Simulation summary

Formula, Space group, Method, Remark, Result
LaNiAgP2, P4/nmm, r²SCAN, -, mean imaginary dielectric constant ε₂ due to interband transitions at wavelengths of 800 to 2500 nm 20
Sc4Rh2CuAg, R-3m, r²SCAN, "metallic, and in good metals electrons carry most of the heat", "Pugh's ratio B/G 3.17; longitudinal elastic wave velocity (vl) 5.04 km/s; sound velocity vT (shear mode) 2.38 km/s; Debye sound velocity vD 2.67 km/s; ΘD 307 K; κL,min 0.81 W m⁻¹ K⁻¹"
Pd2Ag, I4/mmm, r²SCAN, -, volume 15.6 Å³ per atom
NbZnGa, P4/nmm, r²SCAN, -, wavelength of the dip in R(λ) 480 nm; R at the reflectance dip 47 %
Sr2AgIn5, Cmcm, r²SCAN, -, volume 28.4 Å³ per atom
Zr4TiIn3, I4/mmm, r²SCAN, -, Fermi-level density of states 0.81 per eV per atom
Li8PuO6, R-3, r²SCAN, -, magnetic moment at the Pu site 3.57 μB
Rb2FeIF6, I4/mmm, r²SCAN+U, -, net magnetization 0.00 Bohr magnetons per atom
Li2CrVO4, P2/m, r²SCAN+U, -, net magnetization 0.12 Bohr magnetons per atom
Ac3BiSn4O14, R-3m, r²SCAN shifted to the HSE06 gap, -, refractive index extrapolated to infinite wavelength 2.04; electronic dielectric constant 4.18; RI at 589 nm 2.09; static electronic birefringence 0.024; birefringence Δn at 589 nm 0.031; Abbe value 31
Ho2O2(CN2), P-3m1, r²SCAN, -, minimum C–N interatomic distance 1.23 Å; minimum Ho–O interatomic distance 2.21 Å
BiRhO3, C2/m, r²SCAN, -, Bi-site Vzz -70.4 ×10²¹ V/m²; electric field gradient asymmetry η at the bismuth nucleus 0.31; Bi NQCC (absolute value) 718 MHz; highest NQR transition frequency for Bi 119 MHz; Rh-site Vzz -5.47 ×10²¹ V/m²; electric field gradient asymmetry η at the rhodium nucleus 0.21
Ti5AuGa4, P4/mmm, r²SCAN, -, bulk modulus B0 130 GPa
K2AgGa3F12, R-3m, HSE, -, computed direct gap Eg^dir 4.99 eV; computed SOC-corrected band gap 4.84 eV; computed minimum direct band gap with spin-orbit coupling 4.84 eV
K3SbSe4, R3c, r²SCAN+rVV10, -, K-site Vzz -1.98 ×10²¹ V/m²; electric field gradient asymmetry η at the potassium nucleus 0.09; K NQCC (absolute value) 2.89 MHz; highest NQR transition frequency for K 1.45 MHz; Sb-site Vzz -1.71 ×10²¹ V/m²; electric field gradient asymmetry η at the antimony nucleus 0.00
Sr2Zn2O2TeS, P3m1, r²SCAN shifted to the HSE06 gap, -, refractive index perpendicular to the c axis at 589 nm 2.39; c-axis refractive index at 589 nm 2.19